Crystal & Space group & Theory & Smallest vertical gap relative to the band gap E$_g$, both from DD-r2SCANH [eV] \\
\hline
CuCdGaS$_3$ (copper cadmium gallium sulfide) & C222$_1$ & DD-r²SCANH with spin-orbit coupling & 0.00 \\